Q: What does DD-PBE0 on HSE06 geometries give for Fe on Ti's site in rutile TiO2 (P42/mnm) (charge -1, spin 5/2, about D2h symmetry, nucleus: Ti with 6 O at 1.92 to 2.00 Å, 2.96 Å from the atom with the most spin, mean of 2 alike) (remark: hardly checked against measurements for such a metal)?
A: The isotropic ⁴⁷Ti hyperfine coupling a is -0.59 MHz and the axial ⁴⁷Ti hyperfine coupling b (A∥ = a + 2b) is -0.18 MHz.